Formula  Case  Functional  Remark  Energy relative to AbC AccA stacking [meV per unit cell]  Interlayer spacing between the facing atomic planes [Å]
bilayer of GaSe-type Ga2SeTe (Se-Ga-Ga-Te from the bottom) on ZrSe2 in AbC CbbC stacking  sites lettered from the bottom, anions in capitals, strained to a common lattice  optB86b-vdW  not checked against measurements; rough, as the gap is nearly or fully closed; sensitive to the choice of valence shells  79.72  3.708